DFT results

With optB86b-vdW, we obtain for tetragonal BaMgAu2Zn [I-4m2] a volume of 23.7 Å³/atom.
With WC, we obtain for MgScNO [P4/mmm] (at 7.5 GPa) a volume of 10.2 Å³/atom.